Calculated properties

Formula  System  Functional  HOMO energy [eV]  LUMO energy (may be a diffuse state) [eV]  Continuum solvation energy [kJ/mol]  Dipole moment (about the center of mass) [D]
[Bi(C$_{3}$H$_{4}$N$_{2}$)(OH)(H$_{2}$O)$_{5}$]²⁺ in aqueous solution  distorted pentagonal bipyramidal, singlet, ligand bound by 1 ring N, protonated at ring N; ligand, in any protonation state: imidazole  ωB97M-V/SMD//B3LYP-D4 with no outer waters  -9.495  0.511  -866.5  12.78